## Zr4S2Se5Te (P3m1), ε_biax = -1% in the (0001) plane
r2SCAN+D3(BJ) results
electronic density of states near the Fermi level (within about 0.4 eV): 0.183 states/eV per atom
energy difference ΔE with respect to the unstrained lattice: 2.212 meV per atom
mean in-plane normal stress in the tension-positive convention: -1.302 GPa

## CaN6 (Fddd), -1.2% biaxial strain in the (100) plane
PBEsol results
calculated band gap: 3.35 eV

## YReNi4 (F-43m)
r2SCAN+rVV10 results
electronic density of states near the Fermi level (within about 0.2 eV): 0.776 states/eV per atom
near-E_F spin polarization: -67.79 %
largest local spin magnetic moment μ_spin: 1.958 Bohr magnetons

## C12H32N2O9 (C2)
optB88-vdW results
E_form: -0.51 eV atom⁻¹

## CuFeBr2I2 (P1)
HSE03 results
calculated band gap: 1.80 eV

## Sc2Ge2O7 (C2/m), at 9 GPa
PBEsol results
bulk modulus: 164 GPa

## Cs2AgAuCl5F (Fmm2)
ωB97X results
calculated smallest direct gap: 6.627 eV

## Ti4Cr3C2N5 (R3m)
rMS-RPBEl results
electronic density of states near the Fermi level (within about 0.4 eV): 0.407 states/eV per atom
near-E_F spin polarization: 25.16 %
largest local spin magnetic moment μ_spin: 2.594 Bohr magnetons

## C4H6N4O3Se2 (P-1), ε_biax = -0.8% in the (100) plane
HSE06+D3(BJ) results
calculated band gap: 4.24 eV

## NbW3SSe7 (P3m1)
r2SCAN+D3(BJ) results
electronic density of states near the Fermi level (within about 0.4 eV): 0.220 states/eV per atom

## Ni2SiGe (Fm-3m), at 4 GPa
LDA results
volume: 11.3 Å^3/atom

## BaSe2Mo2O11 (Cmc21), ε_biax = +2.25% in the (010) plane
optB88-vdW results
remark: doubtful
hole effective mass (harmonic mean over directions): 5.801 m0